Calculated properties

At the DD-PBE0 on HSE06 geometries level, a Zn–Fe defect pair (Zn_Si–Fe_i) in silicon (Si) (charge 0, spin 2, about Cs symmetry, nucleus: Si with 3 Si at 2.35 to 2.39 Å, 1 Zn at 2.47 Å and 1 Fe at 2.56 Å, 2.56 Å from the atom with the most spin, mean of 2 alike) shows a Voronoi atomic spin population ρ of 0.125 electrons.